Calculated properties

Within DFT (LDA), Rh2Pt (P-3m1) is found to have a D(E) averaged from about 0.4 eV below to about 0.4 eV above EF of 1.552 states/eV per atom.
Neutral interstitial helium (He_i) in Cr2Ta2C3 (P-1, No. 2) (35-atom supercell) was studied in DFT-r2SCAN, where its maximum atomic displacement in the host lattice equals 0.209 Å.